## orthorhombic MgHfPt4Si2 in No. 38
r²SCAN results
Vzz(Hf): 9.82 ×10²¹ V/m²
quadrupole asymmetry parameter for hafnium: 0.58

## Ba2Mg2Sb3 in C2/m
HSE06 + SOC results
intrinsic electrical conductivity divided by the relaxation time at 300 K: 7e-06 ×10¹⁸ per Ω m s

## orthorhombic ordered Ba0.75Sr0.25O in No. 65, fluorine substituting for oxygen, site 4i at 0 0.26 0, in the growth that favours it most
r2SCAN with HSE06 band edges results
remark: further charges may be stable
defect formation energy ΔHD,q (q = 0, EF = EV): 0.33 eV

## hexagonal Gd3Mg3PtGe2 in No. 189
r²SCAN results
quadrupole asymmetry parameter for gadolinium: 0.14